Calculated properties

a V₃Mg₂O₈(110) slab in C2/m (top layer O, then O and MgV) was studied in r²SCAN+U, where its on-site magnetic moment μ of the outermost V atoms equals 0.65 μ_B.

a cubic VSrO₃(110) slab (top layer a half layer of O, then SrVO) was studied in DFT (r2SCAN), where its on-site magnetic moment μ of the outermost V atoms equals 0.57 μ_B.

a C₂₀H₂₆CoF₈N₄O₁₀(100) slab in P1̄ (top layer H, then H (out of OH), C, CH, a half layer of H, N, C (out of CH₂), N (out of CN), H, a half layer of C₄H₄, C (out of CN), 2 H (out of CH₂), a half layer of H, H, 2 H, O (out of OH), 2 O and F) was studied in r²SCAN+rVV10, where its on-site magnetic moment μ of the outermost Co atoms equals 2.60 μ_B.

Within r²SCAN+U, a NiV₂O₁₀P₂(101̄) slab in P2₁/c (top layer V, then 2 O) is found to have an on-site magnetic moment μ of the outermost V atoms of 0.66 μ_B and an on-site magnetic moment μ of the outermost Ni atoms of 1.66 μ_B.

a Pd₂EuSi₂(103) slab in I4/mmm (top layer Pd, then Si) was studied in DFT (r2SCAN), where its on-site magnetic moment μ of the outermost Eu atoms equals 6.82 μ_B.

Within DFT (r2SCAN), a TlPr₂(001) slab in Pmmn (top layer Tl, then Pr) (remark: 4f moments left out) is found to have an on-site magnetic moment μ of the outermost Pr atoms of 0.06 μ_B.

Within r²SCAN+U, the (010) surface of ZnFe2(AsO4)2(OH)2 in P21/c (ending in O over FeAsO3H) is found to have an on-site magnetic moment μ of the outermost Fe atoms of 3.76 μ_B.

Within DFT (r2SCAN), a RuMgLa₂O₆(101̄1) slab in R3̄ (top layer a half layer of Ru, then O) is found to have an on-site magnetic moment μ of the outermost Ru atoms of 0.63 μ_B.

Within DFT (r2SCAN), a Pt₂Fe(001) slab in Cmcm (top layer Pt2Fe, then Pt2Fe) is found to have an on-site magnetic moment μ of the outermost Fe atoms of 3.43 μ_B and an on-site magnetic moment μ of the outermost Pt atoms of 0.35 μ_B.

Within DFT (r2SCAN), a Ti₃Ge(110) slab in I4̄ (top layer Ti, then Ti and TiGe) is found to have an on-site magnetic moment μ of the outermost Ti atoms of 0.57 μ_B.

Within DFT (r2SCAN), the (101) surface of Ca2Co6P5 in I4/mmm (ending in Co over P, P, Co and Ca) is found to have an on-site magnetic moment μ of the outermost Co atoms of 1.10 μ_B.

Within DFT (r2SCAN), an AlFe₂Ge(111) slab in P4/mmm (top layer AlFe2Ge, then AlFe2Ge) is found to have an on-site magnetic moment μ of the outermost Fe atoms of 2.66 μ_B.